Computed values

N_O in the Pt(111)/a-HfO2/Pt(111) stack, interface 1, a-HfO2 side, 8.9 Å from the electrode's surface plane, site bonded to 4 Hf, 9.9×10¹³ /cm² | r2SCAN (remark: one site in one model; includes a wider rearrangement of the stack; not checked against measurements) | formation energy at the electrode's Fermi level (against N2 molecules and O2 molecules) 4.63 eV
Hf-site Sr in O-enriched Mo(110)/m-HfO2(010)/Mo(110) (+5.6 O/nm²), 2.9 Å off the electrode's outermost plane at interface 1, site: 7 O, 9.4×10¹³ per cm² | PBEsol (remark: one site in one model; not checked against measurements) | formation energy at the electrode's Fermi level (against fcc Sr and hcp Hf) 1.45 eV
oxygen vacancy in TiN(001)/m-HfO2(010)/TiN(001) stack (+7.5 O/nm²), site in the monoclinic-phase HfO2 film with 4 Hf bonds, 4.5 Å from the electrode's outermost plane at interface 2, 9.4×10¹³ cm⁻² | LAK (remark: one site in one model; includes a wider rearrangement of the stack; not checked against measurements) | formation energy at the electrode's Fermi level (against O2 molecules) 5.28 eV | scavenging energy to move this site's O into the electrode (negative if favourable) (on an inner site of the electrode's N, which is pushed towards the interface or into it) 4.70 eV | scavenging energy to move this site's O into the electrode (negative if favourable) (in a vacancy of N that the electrode already has) 0.09 eV | energy to move this site's O to the nearer interface (negative if favourable) 3.02 eV
Y on Hf's site in a stack of amorphous HfO2 and amorphous SiO2 between TiN(001) electrodes with 1.7 more O per nm², 2.6 Å from the electrode's outer plane at interface 1 (with the amorphous HfO2), at a site bonded to 1 N + 6 O, 8.6×10¹³ per cm² | PBEsol (remark: one site in one model; includes a wider rearrangement of the stack; not checked against measurements) | formation energy at the electrode's Fermi level (against hcp Y and hcp Hf) -0.29 eV
F on O's site in a stack of monoclinic HfO2(001) between Ti3AlC(001) electrodes, site in the monoclinic-phase HfO2 film with 3 Hf bonds, 5.4 Å from the electrode's outermost plane at interface 1, 7.5×10¹³ cm⁻² | HSE06 (remark: one site in one model; run without spin; not checked against measurements) | formation energy at the electrode's Fermi level (against F2 molecules and O2 molecules) 0.94 eV
Ti on Hf's site in a stack of amorphous HfO2 between Ru(0001) electrodes, 2.8 Å from the electrode's outer plane at interface 1, at a site bonded to 5 O + 3 Ru, 10.5×10¹³ per cm² | PBEsol (remark: one site in one model; includes a wider rearrangement of the stack; not checked against measurements) | formation energy at the electrode's Fermi level (against hcp Ti and hcp Hf) 1.11 eV
substitutional Al at the Zr site in an amorphous ZrO2 stack between TiN(001) electrodes with 5.2 extra O/nm², 2.5 Å from the outermost atomic plane of the electrode at interface 1, coordinated by 1 N and 6 O, 8.6×10¹³ cm⁻² | PBEsol (remark: one site in one model; includes a wider rearrangement of the stack; not checked against measurements) | formation energy at the electrode's Fermi level (against fcc Al and hcp Zr) 2.37 eV